Calculated properties

Q: What does HSE06+D3(BJ) give for SnC (space group P63mc) (starting from P63mc structure 1)?
A: The calculated band gap is 1.52 eV.

Q: What does PBE give for MoSiC2 (space group P63mc) ((0001)-plane biaxial strain: +1%)?
A: The energy relative to the unstrained cell is 3.101 meV/atom and the mean in-plane stress, positive in tension is 4.325 GPa.

Q: What does HSEsol give for In2GaPAs2 (space group P3m1) (uniaxial [0001] strain of +1%)?
A: The calculated smallest direct gap is 0.560 eV.

Task: estimate the PBE0 result for CsKO (space group F-43m) ((111)-plane biaxial strain: +1.6%).
Answer: calculated smallest direct gap 4.517 eV

Q: What does PBEsol give for SnSiO4 (space group Cmmm) (remark: without LO-TO splitting)?
A: The top optical phonon is 828 cm-1.

Task: estimate the PBEsol result for a 2D slab of PbO (ε_xx = +2%, other strain components zero, x ∥ shortest lattice vector).
Answer: energy relative to the unstrained cell 0.925 meV/atom and uniaxial stress, positive in tension 0.532 N/m

Task: estimate the AM05 result for L12 Pt3In (space group Pm-3m).
Answer: lowest optical phonon at the zone centre (negative if imaginary) 105.5 cm⁻¹

Q: What does GW (G0W0 from PBE) give for NaLiCl2 (space group P4/mmm) (-4.5% (001) biaxial strain, out-of-plane dimension fixed)?
A: The calculated band gap is 8.61 eV.

Q: What does LDA give for Mo2IrCu (space group Pmm2) (at 6 GPa)?
A: The density of states at the Fermi level is 0.653 states/eV per atom and the mean Fermi velocity is 4.172 10⁵ m/s.

Q: What does SevenNet-0 (machine-learned potential) give for ThIr2Si2 (space group P4/nmm)?
A: The volume is 17.6 Å³/atom.

Task: estimate the PBE result for CaMnSb2 (space group P4/nmm).
Answer: largest spin moment on one atom 3.620 μB

Task: estimate the PW91 result for Li3Pb (space group Fm-3m).
Answer: elastic constant C44 31.86 GPa and Poisson's ratio (Hill average) 0.237

Q: What does PBEsol give for NbWCo4 (space group F-43m)?
A: The energy of formation is -0.10 eV/atom.

Task: estimate the rigid-ion Morse (force field) result for NaCl-type BaO (2 GPa).
Answer: volume 20.1 Å³/atom

Task: estimate the PBE result for NaPdSi2 (space group Cmcm).
Answer: volume 18.5 Å³/atom

Q: What does LDA give for AgCu5Sn2 (space group Pm)?
A: The shortest distance from Sn to its first shell of neighbours is 2.663 Å and the longest distance from Sn to its first shell of neighbours is 2.934 Å.

Task: estimate the PBE+D3(BJ) result for AlB5P6 (space group P-6m2).
Answer: volume 16.9 Å³/atom

Task: estimate the revTPSS result for Ti3MoN2 (space group Imm2) (uniaxial [001] strain of +1.5%).
Answer: density of states within about 0.2 eV of the Fermi level 0.709 states/eV per atom

Q: What does MACE-MPA-0+D3(BJ) (machine-learned potential) give for AlB5N6 (space group R32) ((0001)-plane biaxial strain: +2%)?
A: The energy relative to the unstrained cell is 19.98 meV/atom and the mean in-plane stress, positive in tension is 16.45 GPa.

Q: What does PET-OMat-S (machine-learned potential) give for Co2MoAl (space group Fm-3m) (remark: without LO-TO splitting)?
A: The top optical phonon is 308 cm-1.

Q: What does PBEsol give for MnFe2CoNi8 (space group Pmm2) (+0.8% biaxial strain in the (010) plane)?
A: The calculated band gap is 0.00 eV.

Q: What does PBE give for Na4IrO4 (space group I4/m)?
A: The volume is 13.6 Å³/atom.

Q: What does PET-OMAD-S (machine-learned potential) give for Zn4S3O (space group Cm) ((010)-plane biaxial strain: +2.4%)?
A: The energy relative to the unstrained cell is 9.233 meV/atom and the mean in-plane stress, positive in tension is 3.510 GPa.

Q: What does MACE-MPA-0 (machine-learned potential) give for TaNiSi (space group F-43m)?
A: The volume is 14.9 Å³/atom.